Simulation summary

rev-vdW-DF2 run on antimonselite (Sb2Se3), two-dimensional crystal, 1L finished: conduction band minimum below the vacuum level = 4.60 eV; vs lab value: Sb2Se3 (Pnma): electron affinity 4.15 eV
LC-ωPBE run on BeZn4Te5 (#8) finished: median of the optical transition energies = 10.21 eV
r2SCAN run on Ag2AsS3 (#8) finished: a = 6.980 Å, length of lattice vector b = 11.46 Å, c-axis lattice parameter = 4.338 Å
EAM (force field) run on Co2Cu2Ni (C2/m) finished: Hill shear modulus = 67.45 GPa, isotropic Young's modulus in the Voigt–Reuss–Hill (VRH) scheme = 177.1 GPa, ω_max(Γ) of the simulation cell = 274.8 cm^-1, mixing energy relative to Co4Ni and Cu4Ni in the I4/m structure = 15.52 meV atom⁻¹, Hill-averaged Poisson ratio = 0.312, longitudinal sound velocity v_l (polycrystalline) = 5.271 km s⁻¹
PBEsol run on HfTi4Zn5 (P4/mmm) finished: volume = 15.4 Å3/atom
HSE06 run on Zn2In3 (#194) finished: density of states within about 0.4 eV of the Fermi energy = 0.329 states/eV per atom
HSE06 run on Au8CuIn2 (#71) finished: calculated E_g = 0.00 eV
r2SCAN run on Ga3AsSb2 (Pmm2), neutral Sb vacancy (site 2 of 3), 24-atom cell finished: calculated E_gap (HOMO-LUMO) = 0.000 eV
DD-r²SCANH run on In2Al3P5 (#5) finished: calculated largest energy gap near the Fermi level = 2.580 eV, calculated E_gap (HOMO-LUMO) = 2.580 eV
PBEsol run on K2NaTiOF5 (#107), (100) surface, t_film = 8.8 Å finished: valence band maximum below the vacuum level = 6.89 eV
LAK run on Ag3KRb2Sb2 (R-3m), neutral K-on-Rb antisite, 32-atom cell, from the pure elements (remark: doubtful: it includes the strain energy of another functional's geometry) finished: defect formation energy = -0.07 eV
PBEsol run on CaRhBi (#62) finished: density of states within about 0.4 eV of the Fermi energy = 0.600 states/eV per atom
r2SCAN run on infinite-layer CaCuO2, Cd_Cu, 1 out of 8 finished: a = 3.889 Å, c-axis lattice parameter = 3.156 Å, ⟨d_NN⟩ (dopant site, 4-fold coordination) = 2.096 Å, lattice volume change on a per-atom basis = 2.649 %
HSE06 run on AuGeAs2 (I-42d), neutral As vacancy, 32-atom cell, from the pure elements (remark: doubtful: it includes the strain energy of another functional's geometry) finished: defect formation energy = 1.47 eV
HSEsol run on TiRhP (#189) finished: calculated E_g = 0.00 eV
PBEsol run on TiTaNbCo9 (#38) finished: density of states within about 0.4 eV of the Fermi energy = 1.184 states/eV per atom
SCAN0 run on Br2K2ORb2 (I4/mmm), neutral K-on-Rb antisite, 35-atom cell finished: calculated largest energy gap near the Fermi level = 3.003 eV, calculated E_gap (HOMO-LUMO) = 3.003 eV
HSE06 run on BaSO4 (Pnma), (001) surface, 7.1 Å film finished: valence band maximum below the vacuum level = 7.86 eV
LDA run on γ-TaNO, Ir_Ta (next to 3 N and 3 O), 1 out of 12 finished: net spin magnetization integrated over the cell = 2 μB, highest spin magnetic moment among all atomic sites = 0.813 μB
r²SCAN+D3(BJ) run on Hf4NbS10 (#12) finished: volume = 21.7 Å3/atom
HSE06 run on YbAu2 (#139), (110) surface, t_film = 5.2 Å (remark: doubtful: it includes the strain energy of another functional's geometry) finished: surface energy σ = 0.54 J/m²
PET-OMat-S (machine-learned potential) run on Nb2AsP (#44), (010) surface, t_film = 5.1 Å finished: surface energy σ = 2.21 J/m²
mBJ run on InGa2Al3Sb4P2 (#1) finished: effective mass of electrons = 0.13 mₑ
SOGGA11 run on YAgSnTe3 (P21/m), neutral Y-on-Ag antisite, 24-atom cell finished: calculated largest energy gap near the Fermi level = 0.409 eV, calculated E_gap (HOMO-LUMO) = 0.000 eV